Task: estimate the DFT (r2SCAN) result for Hf<sub>2</sub>ZrNi<sub>2</sub>Pt<sub>2</sub>As<sub>4</sub> in Pm.
Answer: electric field gradient V<sub>zz</sub> at Zr -1.54 ×10²¹ V/m², electric field gradient asymmetry η at the zirconium nucleus 0.15, magnitude of the Zr quadrupole coupling constant 6.56 MHz and highest zero-field quadrupole resonance frequency of the Zr nuclei 1.96 MHz